DFT results

Formula; System; Theory; Remark; Result
amorphous-phase InGaZnO4; "In atom (neighbours O at 2.11, 2.14, 2.23, 2.24, 2.28 and 2.35 Å; nearest metal Ga at 3.03 Å; 5.74 Å from the defect) at an O vacancy with one H 2.5 Å away (charge 0; as H on metal; the missing O was bonded to 2 In and 2 Zn; the metals nearest to the vacant site are In at 2.3 Å, Zn at 2.4 Å, Zn at 2.4 Å, In at 2.8 Å and Zn at 2.9 Å)"; LAK on r2SCAN geometries; "a learned potential made the glass; it may ionize in a larger cell; this form is never the stable one in HSE06"; "spin-up minus spin-down s-electron count in the atomic PAW sphere 0.007 electrons; p-orbital spin population in the atom's PAW sphere 0.002 electrons; d-orbital spin population in the atom's PAW sphere 0.001 electrons"
amorphous indium-gallium oxide (1:2 In:Ga); "O atom (neighbours Ga at 1.82 Å (which has 5 O), Ga at 1.90 Å (5 O), In at 2.14 Å (4 O); 3.18 Å from the defect) at an O vacancy holding one H (charge 0; as H on metal; the missing O was bonded to 1 In and 3 Ga; nearest metals Ga at 1.4 Å, Ga at 2.2 Å, In at 2.3 Å, Ga at 2.7 Å and Ga at 3.3 Å)"; LAK on r2SCAN geometries; "a learned potential made the glass; it may ionize in a larger cell; this form is never the stable one in HSE06"; "spin-up minus spin-down s-electron count in the atomic PAW sphere 0.010 electrons; p-orbital spin population in the atom's PAW sphere 0.057 electrons"
amorphous Ga-Zn oxide (Ga:Zn = 2:1); "Ga atom (neighbours O at 1.84, 1.91, 1.91, 1.96 and 2.06 Å; nearest metal Zn at 2.82 Å; 4.31 Å from the defect) at an O vacancy holding one H (charge 0; as H on metal; the missing O was bonded to 2 Ga and 1 Zn; nearest metals Ga at 1.7 Å, Ga at 1.9 Å, Zn at 2.0 Å, Zn at 3.1 Å and Ga at 3.3 Å)"; r2SCAN; "a learned potential made the glass; it may ionize in a larger cell; this form is never the stable one in HSE06"; "spin-up minus spin-down s-electron count in the atomic PAW sphere 0.005 electrons; p-orbital spin population in the atom's PAW sphere 0.003 electrons; d-orbital spin population in the atom's PAW sphere 0.001 electrons"
amorphous indium-zinc oxide (2:1 In:Zn); "In atom (neighbours O at 2.09, 2.12, 2.19, 2.21, 2.26 and 2.52 Å; nearest metal Zn at 3.13 Å; 6.17 Å from the defect) at an O vacancy holding one H (charge 0; as H on metal; the missing O was bonded to 2 In and 2 Zn; nearest metals Zn at 1.8 Å, Zn at 2.1 Å, In at 2.5 Å, In at 2.8 Å and In at 3.1 Å)"; HSE06 on r2SCAN geometries; "a learned potential made the glass; it may ionize in a larger cell; this form is never the stable one in HSE06"; "spin-up minus spin-down s-electron count in the atomic PAW sphere 0.002 electrons; p-orbital spin population in the atom's PAW sphere 0.001 electrons; d-orbital spin population in the atom's PAW sphere 0.000 electrons"